Computed values

When C6H6AgClN4O4 [P-1] is calculated with r2SCAN+rVV10, the elastic tensor component C24 is 7.6 GPa, the elastic tensor component C25 is 8.3 GPa, the elastic tensor component C26 is 9.6 GPa, the elastic tensor component C34 is 16.5 GPa, the elastic tensor component C35 is 34.9 GPa and the elastic tensor component C36 is 8.7 GPa. When monoclinic Ca2Ir2ZnAl3 [#8] is calculated with r²SCAN, the EFG tensor eigenvalue V_zz for Zn is 6.96 ×10²¹ V/m², the (V_xx − V_yy)/V_zz at the Zn site is 0.22, the Zn quadrupolar coupling magnitude is 20.5 MHz and the frequency of the uppermost Zn NQR line is 6.10 MHz.